{"compound": "MnCr2B4", "space_group": "Immm", "method": "PET-OMat-S (machine-learned potential)", "volume [Å^3/atom]": 8.0}